Computed values

With HSE06, we obtain for N on O's site next to a vacancy of Mg in MgO (Fm-3m) (charge -1, spin 1, about C2v symmetry, nucleus: O with 6 Mg at 2.09 to 2.11 Å, 3.01 Å from the atom with the most spin, mean of 2 alike) a ¹⁷O principal hyperfine coupling constant (smallest in magnitude) of 1.07 MHz, an oxygen-17 hyperfine interaction tensor eigenvalue with the middle absolute value of 1.48 MHz, a principal component of A(¹⁷O) with the largest absolute value of 1.50 MHz and a core-polarization contribution to the ¹⁷O isotropic hyperfine coupling constant of -0.16 MHz.
With harmonic transition-state theory on r2SCAN+rVV10//rev-vdW-DF2, we obtain for the reaction Cu(CF3C(O)CC(CF3)O)(cod)* → Cu(cod)* + CF3C(O)CC(CF3)O* on Al/Cu-terminated θ-CuAl2(101) (cod: 1,5-cyclooctadiene) (remark: the same calculation in rev-vdW-DF2 missed its lab check on barriers; the saddle has no imaginary mode on a rigid slab) a log10(k1/s⁻¹), forward step, T = 200 °C of 9.8, a log10(k1/s⁻¹), forward step, T = 300 °C of 10.3, a log10(k1/s⁻¹), forward step, T = 400 °C of 10.6 and a log10 of the reverse reaction rate per site in s⁻¹ at unit coverages and 300 °C of 1.0.
Calculations on the F–vacancy complex in cubic Nb (Im-3m, No. 229) with RPBE on rescaled r2SCAN geometries (remark: not checked against measurements) yield a log₁₀ cv for 50% F trapping at 100 °C (cv in vacancies per host atom) of -23.9, a log₁₀ cv for 50% F trapping at 400 °C (cv in vacancies per host atom) of -13.4 and a log₁₀ cv for 50% F trapping at 800 °C (cv in vacancies per host atom) of -8.6.
With LAK with a full core hole on r2SCAN geometries, we obtain for an O atom (neighbours Ga at 1.82 Å (which has 5 O), Zn at 1.90 Å (4 O), Zn at 1.94 Å (4 O)) in amorphous gallium-zinc oxide (2:1 Ga:Zn) (defect-free, quenched sample 3, 1 eV broadening, energy scale calibrated to ZnO's measured peak) (remark: not checked against measurements; a learned potential made the glass) an O K-edge σ_abs at peak 1 of 3 of 0.86 Mb, an absolute height of the 2nd of 3 peaks in the oxygen K-edge absorption spectrum of 1.04 Mb and an O K-edge XANES intensity at the top of peak 3 of 3 (as a cross section) of 0.54 Mb.
With r2SCAN on HSE06 geometries, we obtain for C on B's site next to a vacancy of B in h-BN (P63/mmc) (at the measured lattice, charge -1, spin 1/2, about Cs symmetry, nucleus: N with 2 B at 1.38 to 1.40 Å, 2.52 Å from the atom with the most spin) (remark: in a test radical the isotropic part was over 25% off the all-electron value) an a_iso(¹⁴N) of 99.4 MHz and a dipolar hyperfine coupling T of ¹⁴N (A∥ = A_iso + 2T) of 21.2 MHz.
Calculations on Zr on Si's site next to Zr on Si's site in alpha-quartz SiO2 (P3221) (charge -1, spin 1/2, about C1 symmetry, nucleus: Zr with 4 O at 1.93 to 1.97 Å, part of the defect, 3.06 Å from the atom with the most spin) with r2SCAN on HSE06 geometries (remark: hardly checked against measurements for such a metal; a lower, rearranged state exists; much of the isotropic part may be the PAW potential's error; the isotropic part is numerically unsure by about 3 MHz; the orbital term is left out, and may be large; the isotropic part lacks core polarization; in a test radical the isotropic part was over 25% off the all-electron value) yield a ⁹¹Zr isotropic hyperfine coupling constant of -91.8 MHz.
With optB88-vdW//rev-vdW-DF2, we obtain for SiF adsorbed on Si-terminated tetragonal WSi2(112) precovered with 4.8 Cl per nm² (1.24 nm² cell) (remark: the same calculation in rev-vdW-DF2 missed its lab check on clean surfaces) a formation energy referenced to gas-phase HF, SiH4 and H2 of -1.31 eV.
Calculations on Mg(Ga)-Li(Ga) in wurtzite GaN (charge -1, spin 1, about Cs symmetry, nucleus: N with 3 Ga at 1.96 Å and 1 Li at 2.27 Å, 3.55 Å from the atom with the most spin) with r2SCAN on HSE06 geometries yield a ¹⁴N quadrupole coupling constant e²qQ/h of 3.38 MHz and a N↑ − N↓ in the atom's Voronoi cell of 0.669 electrons.
Calculations on the point defect Au(Hf) in ordered Hf0.5Zr0.5O2 (Pc, No. 7) (net spin 1 μB at charge -2 and 0 μB at charge -3) with r2SCAN (remark: it has rearranged away from the named sites) yield an offset ΔQ of the potential energy curve minima for charge states -2 and -3 of 12.29 amu^½ Å and a maximum displacement of any atom between the q = -2 and q = -3 geometries of 0.80 Å.
Calculations on the point defect W(Al) in wurtzite AlN (P63mc, No. 186) (charge +2, spin 1/2, about Cs symmetry, nucleus: W with 4 N at 1.90 to 1.96 Å, part of the defect and with the most spin) with HSE06 (remark: transition-metal guests' couplings missed their lab check; much of the isotropic part may be the PAW potential's error; the PAW potential made test molecules' isotropic parts too large; the orbital term is left out, and may be large; the isotropic part lacks core polarization; in a test radical the isotropic part was over 25% off the all-electron value) yield an isotropic component of the ¹⁸³W hyperfine interaction of -132 MHz.
Calculations on a Ga2Te3 monolayer in the α-In2Se3 structural family (in a form with sixfold metals and the middle anion centred (AbCaB), on its own relaxed lattice) with r2SCAN (remark: not checked against measurements; the gap closes away from the polar form, so it's sensitive to the k-mesh; the polar form is unstable) yield an E − E_polar of 410.47 meV per 5-atom cell.
Calculations on a Si vacancy near the interface of SiO2 on the polar faces of 4H-SiC (model 3) (0.6 Å into the 4H-SiC from interface 1, the Si face, (0001), of 4H-SiC against SiO2, at a site bonded to 3 C + 1 O, Fermi level at the VBM of 4H-SiC, against Si) with HSE06 (remark: one site in one model; the defect moves or rebonds away from this site; includes a wider rearrangement of the stack; its rebonding leaves an atom further out short of a bond; a broken-symmetry spin state; not checked against measurements) yield a defect formation energy in charge state +1 of 5.30 eV.
Calculations on the reaction Rh(CH2CHCH2)(CO)2* → Rh(CO)2* + CH2CHCH2* on Si-terminated MnP-type RhSi(011) (axes b < a < c) precovered with 3.8 CH2CHCH2 per nm² (1.58 nm² cell) with RPBE//rev-vdW-DF2 (remark: the layer has a lower arrangement that the search missed; the saddle has no imaginary mode on a rigid slab; the surface itself rearranges; any barrier to entering the layer is left out) yield a transition-state energy referenced to the vapour-phase reactant of 1.13 eV.
With r2SCAN on HSE06 geometries, we obtain for the point defect Sb(Hf) in zircon-type HfSiO4 (charge -2, spin 1/2, about D2d symmetry, nucleus: O with 1 Si at 1.65 Å and 2 Hf at 2.08 to 2.21 Å, 4.31 Å from the atom with the most spin, mean of 4 alike) (remark: this charge is never the stable one; in a test radical the isotropic part was over 25% off the all-electron value) an isotropic ¹⁷O hyperfine constant A_iso of -3.40 MHz and a ¹⁷O anisotropic HFCC A_aniso (A∥ = A_iso + 2A_aniso) of -0.34 MHz.
With r2SCAN+rVV10, we obtain for AlEt3 adsorbed on fluorinated bixbyite In2O3(111), with 3.4 bridging F per nm² (coverage 0.56 per nm², intact) (remark: not checked against measurements; counts from the monomer, though the vapour can be largely dimers; at best metastable, as a reacted form is lower in r2SCAN+rVV10) an adsorption energy E_ads (negative = exothermic) of -2.29 eV.
With binary-encounter-Bethe (BEB) theory on G0W0 levels//ωB97X-D3(BJ), we obtain for gaseous B(OH)2 (name: dihydroxoboron) (remark: not checked against measurements) an electron energy at the peak of the ionisation cross section of 88 eV.